We ran LDA on Hf4NbN5 (I4/mmm, tetragonal) and found that its V/N is 11 Å³ per atom.

When Mo2V2S7Se (Pm) is calculated with PBE+D3(BJ), the V/N is 17 Å³ per atom.